Relaxed structures from a DFT study of a Si dangling bond (backed by three Si) near the interface of SiO2 on Si0.75Ge0.25(001) strained to Si

They can include metastable forms and reference structures, such as a clean host or a free molecule. Learned potentials proposed many of the starting structures, and made any amorphous part.

A reaction's end (FGe20H5O69Si113), relaxed in HSE06:
208
Lattice="10.8886 0 0 0 10.8886 0 0.5327 0.1803 30.2467" pbc="T T T"
O 2.765 8.23 0.154
O 8.387 2.661 0.278
Si 4.172 9.098 0.36
Si 4.44 4.147 0.595
Si 1.684 7.099 0.604
Si 1.409 1.135 0.719
Si 7.269 1.542 0.747
Si 9.551 3.678 0.831
Si 9.234 9.132 0.785
Si 7.617 7.382 1.26
Si 2.864 5.434 1.847
Si 2.969 10.735 1.915
Si 5.679 2.748 2.018
Si 8.373 5.346 2.009
Si 0.146 8.198 1.994
Si 5.647 8.232 2.141
Si 8.307 10.848 2.112
Si 0.172 2.531 2.158
Si 4.181 1.379 3.273
Si 1.526 4.086 3.297
Si 4.214 6.767 3.318
Si 6.978 4.083 3.429
Si 9.651 6.869 3.365
Si 1.53 9.547 3.353
Si 9.659 1.277 3.506
Si 6.907 9.614 3.519
Si 2.884 2.766 4.691
Ge 0.123 5.407 4.735
Si 2.875 8.159 4.69
Ge 5.485 0.081 4.81
Si 8.331 2.721 4.788
Ge 5.547 5.427 4.769
Si 8.308 8.224 4.785
Ge 0.15 10.807 4.836
Ge 1.534 1.398 6.141
Ge 1.524 6.824 6.136
Si 4.166 9.505 6.148
Ge 6.944 1.408 6.206
Si 4.199 4.056 6.166
Si 9.66 4.055 6.173
Ge 6.951 6.832 6.167
Si 9.653 9.485 6.233
Si 2.868 5.429 7.539
Si 8.315 5.423 7.531
Si 5.548 8.197 7.537
Si 2.854 10.876 7.533
Si 0.138 2.726 7.55
Si 5.563 2.759 7.57
Si 0.137 8.149 7.561
Si 8.305 10.88 7.566
Si 4.193 1.379 8.876
Si 9.642 1.381 8.918
Si 1.517 4.063 8.898
Si 6.956 4.089 8.913
Si 4.197 6.832 8.905
Si 9.657 6.788 8.89
Si 1.494 9.519 8.898
Si 6.923 9.53 8.905
Si 8.299 8.158 10.225
Si 2.887 2.736 10.271
Si 8.303 2.75 10.299
Ge 5.57 5.446 10.29
Ge 11.009 5.401 10.276
Si 2.856 8.202 10.282
Ge 5.529 10.908 10.275
Ge 10.998 10.865 10.293
Si 9.597 9.475 11.642
Ge 1.536 1.372 11.681
Ge 6.892 1.419 11.708
Si 4.218 4.07 11.691
Si 9.656 4.066 11.708
Ge 1.515 6.795 11.679
Ge 6.973 6.835 11.701
Si 4.167 9.569 11.687
Si 11.039 2.72 13.044
Si 10.935 8.111 13.008
Si 5.552 8.239 12.999
Si 8.225 10.819 12.984
Si 2.914 5.431 13.068
Si 8.332 5.432 13.094
Si 2.859 10.904 13.136
Si 5.531 2.787 13.161
Si 9.607 1.289 14.241
Si 1.419 9.436 14.318
Si 1.551 4.058 14.401
Si 4.263 6.889 14.37
Si 6.875 9.53 14.425
Si 6.97 4.139 14.497
Si 9.638 6.808 14.491
Si 4.177 1.425 14.559
Si 10.889 10.756 15.581
Si 8.37 2.652 15.68
Si 2.803 8.16 15.7
Ge 11.086 5.418 15.798
Ge 5.766 5.748 15.84
Si 8.256 8.217 15.799
Si 3.009 2.974 15.942
Ge 5.575 10.921 15.897
O 1.054 0.887 16.31
Si 10.065 3.626 16.957
Si 7.296 1.171 17.137
Si 4.196 4.605 17.072
Si 1.805 6.577 17.116
Si 3.955 9.617 17.091
Si 9.403 9.758 17.077
Si 0.792 2.015 17.441
O 2.299 2.629 17.436
Ge 6.929 7.185 17.506
O 3.017 5.608 17.637
O 8.362 10.911 17.628
H 3.022 10.544 17.784
O 5.017 3.987 18.332
H 9.614 4.009 18.306
O 6.806 2.034 18.43
O 1.086 7.216 18.427
O 9.983 8.964 18.388
Si 5.334 8.581 18.619
O 11.173 1.24 18.765
Si 6.311 3.419 19.101
O 7.535 4.489 19.16
O 9.579 6.433 19.199
Si 10.62 7.686 19.16
Si 8.002 6.038 19.393
O 5.922 9.875 19.459
O 4.758 7.553 19.766
Si 10.899 1.27 20.353
O 5.819 3.118 20.591
O 11.029 8.176 20.642
O 9.315 1.216 20.732
O 0.652 2.639 20.88
O 4.627 0.808 21.012
O 7.739 6.345 20.977
Si 5.626 10.434 20.955
O 0.681 10.811 20.967
O 3.235 2.99 21.238
Si 4.56 7.695 21.373
Si 4.692 2.363 21.457
O 1.569 5.001 21.595
Si 10.913 9.472 21.601
O 7.023 10.924 21.57
O 3.034 7.294 21.711
Si 8.577 0.284 21.846
Si 1.759 3.385 21.777
O 4.923 9.224 21.779
O 9.334 9.744 21.848
O 5.522 6.709 22.204
Si 7.012 6.133 22.416
Si 2.305 6.103 22.522
O 6.969 4.573 22.861
O 5.196 2.547 22.984
O 0.755 9.191 23.002
O 8.721 0.982 23.286
O 1.481 2.875 23.279
O 3.437 5.256 23.307
O 1.311 6.722 23.625
O 7.709 6.969 23.615
Si 6.182 3.522 23.821
H 1.925 3.288 24.024
Si 0.646 8.087 24.172
O 10.007 7.774 24.504
Si 8.079 1.243 24.736
O 7.187 2.59 24.669
Si 3.886 5.149 24.843
O 5.301 4.386 24.867
Si 8.572 7.245 24.955
O 7.187 10.84 25.172
O 2.712 4.246 25.515
O 3.997 6.622 25.475
O 1.362 8.637 25.49
O 9.312 1.49 25.751
O 8.728 5.849 25.778
O 7.934 8.399 25.904
O 5.418 8.862 25.881
Si 6.852 9.585 26.149
H 2.797 10.63 26.096
O 0.757 2.715 26.423
Si 4.535 7.683 26.576
Si 2.134 9.447 26.654
Si 2.046 3.596 26.834
Si 10.151 2.258 26.889
O 9.353 3.636 27.243
Si 8.986 5.222 27.248
O 3.255 8.416 27.252
O 3.163 2.667 27.528
O 5.349 4.21 27.616
O 5.43 6.816 27.603
O 6.841 10.191 27.657
O 1.664 4.807 27.821
O 1.07 9.938 27.776
O 5.475 1.573 27.888
O 10.22 6.042 27.932
O 10.345 1.178 28.094
O 7.651 5.452 28.121
Si 4.613 2.893 28.201
Si 6.051 5.507 28.301
Si 6.14 0.332 28.693
Si 0.607 5.534 28.791
Si 11.017 10.76 28.799
O 9.911 9.737 29.438
O 1.382 6.724 29.547
O 4.967 10.56 29.583
O 7.276 0.961 29.657
F 5.657 8.268 29.712
O 4.43 3.189 29.786
O 10.947 4.439 29.837
O 5.773 5.42 29.904
H 2.486 2.258 29.987
O 0.947 0.325 30.11
